Computed values

AlGa3In2As6 (space group P3m1, No. 156)
functional: PBEsol
G_VRH: 33.27 GPa
Hill Young's modulus EH: 84.76 GPa
second-order elastic constant C11: 109.8 GPa
second-order elastic constant C12: 43.63 GPa
second-order elastic constant C13: 30.99 GPa
second-order elastic constant C33: 131.8 GPa

Mg2SnCdS4 (space group P4/mmm)
functional: MACE-MPA-0 (machine-learned potential)
G_VRH: 27.99 GPa
Hill Young's modulus EH: 73.08 GPa
second-order elastic constant C11: 101.3 GPa
second-order elastic constant C12: 45.14 GPa
second-order elastic constant C13: 40.91 GPa
second-order elastic constant C33: 107.6 GPa

In2RuLi (space group Fm-3m, No. 225)
functional: PET-OMat-S (machine-learned potential)
G_VRH: 36.87 GPa
Hill Young's modulus EH: 97.35 GPa
second-order elastic constant C11: 112.0 GPa
second-order elastic constant C12: 79.23 GPa
second-order elastic constant C44: 62.88 GPa
Poisson's ratio (Hill): 0.320

rutile ruthenium dioxide
functional: GFN1-xTB (tight binding)
G_VRH: 69.40 GPa
Hill Young's modulus EH: 183.5 GPa
second-order elastic constant C11: 226.5 GPa
second-order elastic constant C12: 148.9 GPa
second-order elastic constant C13: 119.4 GPa
second-order elastic constant C33: 330.8 GPa

Rh3MoZr2 (space group R-3m, No. 166)
functional: PET-OMat-S (machine-learned potential)
G_VRH: 68.73 GPa
Hill Young's modulus EH: 184.1 GPa
second-order elastic constant C11: 297.0 GPa
second-order elastic constant C12: 120.2 GPa
second-order elastic constant C13: 139.4 GPa
second-order elastic constant C33: 334.2 GPa

Zn3LaSi2 (space group P6/mmm, No. 191)
functional: PBE
G_VRH: 31.24 GPa
Hill Young's modulus EH: 82.39 GPa
second-order elastic constant C11: 114.8 GPa
second-order elastic constant C12: 47.72 GPa
second-order elastic constant C13: 56.77 GPa
second-order elastic constant C33: 132.1 GPa

RhCu (space group Pmma)
functional: MACE-MPA-0 (machine-learned potential)
G_VRH: 61.54 GPa
Hill Young's modulus EH: 164.0 GPa
Poisson's ratio (Hill): 0.333
isotropic aggregate VP: 4.843 km/s
polycrystalline transverse sound velocity: 2.425 km/s
θD from elastic constants: 342.6 K

Al2GaN3 (space group P3m1, No. 156)
functional: PBE
G_VRH: 113.7 GPa
Hill Young's modulus EH: 283.5 GPa
second-order elastic constant C11: 375.3 GPa
second-order elastic constant C12: 109.4 GPa
second-order elastic constant C13: 74.98 GPa

zinc-blende Si0.5Ge0.5
functional: PBEsol
G_VRH: 57.50 GPa
Hill Young's modulus EH: 139.5 GPa
ΔE (vs. P3m1 phase): -12.38 meV/atom
Poisson's ratio (Hill): 0.213
estimated Vickers hardness (empirical correlation): 8.683 GPa

ordered Ge0.3Si0.7 (space group R3m, No. 160)
functional: PET-OMAD-S (machine-learned potential)
G_VRH: 46.72 GPa
Hill Young's modulus EH: 117.5 GPa
second-order elastic constant C11: 150.4 GPa
second-order elastic constant C12: 50.79 GPa
second-order elastic constant C13: 41.71 GPa
second-order elastic constant C33: 157.9 GPa

NiW (space group P4/mmm, No. 123)
functional: PET-OMat-S (machine-learned potential)
G_VRH: 89.55 GPa
Hill Young's modulus EH: 239.2 GPa
second-order elastic constant C11: 414.1 GPa
second-order elastic constant C12: 144.6 GPa
second-order elastic constant C13: 185.6 GPa
second-order elastic constant C33: 323.1 GPa

AlIn2YN4 (space group P2/m, No. 10)
functional: PET-OMAD-S (machine-learned potential)
G_VRH: 93.54 GPa
Hill Young's modulus EH: 235.0 GPa
Poisson's ratio (Hill): 0.256
isotropic aggregate VP: 6.421 km/s
polycrystalline transverse sound velocity: 3.676 km/s
θD from elastic constants: 530.5 K

Hf3Mo3C4Si2 (space group P-3m1)
functional: SevenNet-l3i5 (machine-learned potential)
G_VRH: 90.02 GPa
Hill Young's modulus EH: 236.3 GPa
second-order elastic constant C11: 321.6 GPa
second-order elastic constant C12: 158.8 GPa
second-order elastic constant C13: 165.4 GPa
second-order elastic constant C33: 274.1 GPa

Sn2HfBa3O9 (space group P4/mmm, No. 123)
functional: SevenNet-l3i5 (machine-learned potential)
G_VRH: 93.15 GPa
Hill Young's modulus EH: 230.3 GPa

As2Te2ClI (space group P3m1, No. 156)
functional: PET-OMAD-S+D3(BJ) (machine-learned potential)
G_VRH: 18.33 GPa
Hill Young's modulus EH: 47.11 GPa
second-order elastic constant C11: 64.21 GPa
second-order elastic constant C12: 28.02 GPa
second-order elastic constant C13: 24.39 GPa
second-order elastic constant C33: 50.52 GPa

EuNi2GaSi (space group I4mm)
functional: PET-OMat-S (machine-learned potential)
G_VRH: 32.29 GPa
Hill Young's modulus EH: 86.66 GPa
second-order elastic constant C11: 140.4 GPa
second-order elastic constant C12: 45.76 GPa
second-order elastic constant C13: 84.13 GPa
second-order elastic constant C33: 116.3 GPa